{"formula": "Li2BaMgAsPO8", "sg": "P3", "xc": "HSEsol", "calculated band gap [eV]": 6.2}
{"formula": "SnSiGeN4", "sg": "P21/m", "xc": "PBEsol", "remark": "doubtful", "hole mass (harmonic mean over directions) [m_e]": 1.759}